DFT results

[r2SCAN+U] Fe₁₄Sr₁₂O₃₃ (I-4, no. 82): mass per unit volume = 3.79 g/cm^3, signed distance to the hull of all other phases (positive above) = 55 meV per atom
[r2SCAN meta-GGA] Nb₁₀Ge₇ (P-31m, no. 162), (10-11) facet: work function φ = 3.89 eV
[r2SCAN meta-GGA] ordered Al₂PI₁.₆₂₅Br₁.₃₇₅ (P1, no. 1): incompressibility = 20 GPa
[r2SCAN+rVV10] PdMg₂O₄ (P4₁22, no. 91): net magnetization = 0.00 Bohr magnetons per atom
[r2SCAN meta-GGA] KYPt7 (R-3m): net magnetization = 0.00 Bohr magnetons per atom
[r2SCAN meta-GGA] TaNiPd4Au4 (Cmmm): cell volume per atom = 15.7 A^3/atom
[HSEsol] Ta₅Lu₁₇Pb₂O₄₂ (C2, no. 5): calculated E_g^SOC = 2.99 eV, mass per unit volume = 9.92 g/cm^3, signed distance to the hull of all other phases (positive above) = 25 meV per atom
[r2SCAN meta-GGA] Ga₃IrTa₆ (Amm2, no. 38): calculated energy band gap = 0.00 eV